Crystal, Space group, Functional, Frequency of the lowest Γ-point optical mode (negative values denote imaginary frequencies) [cm-1]
orthorhombic strontium hafnium sulfide (Sr2HfS4), "Pbam, orthorhombic", GGA-PBEsol, 20.91
hexagonal iron cobalt silicide (FeCoSi), "P-62m, hexagonal", r²SCAN, 165.8
tetragonal Co-Pt compound Co4Pt, "I4/m, tetragonal", MEAM (force field), 160.8
orthorhombic HgZnSeTe, "Pmn21, orthorhombic", MACE-MPA-0 (machine-learned potential), 23.44
HfTi7N4, Imm2, MACE-MPA-0 (machine-learned potential), 72.73
rhombohedral Ba-Pt-Ni compound Ba2PtNi, "R3m, rhombohedral", GGA-PBEsol, 55.49
Ag7Cu3, P4mm, PET-OMAD-S (machine-learned potential), 42.79
KAlTi2O6, C2/c, MACE-MPA-0 (machine-learned potential), 34.52